Simulation summary

Q: What does LDA give for Ga5P2N2As (Cm) (remark: doubtful: it includes the strain energy of another functional's geometry)?
A: The mixing energy relative to Ga5P4As and Ga5N4As in the Cm structure is 81.35 meV/atom.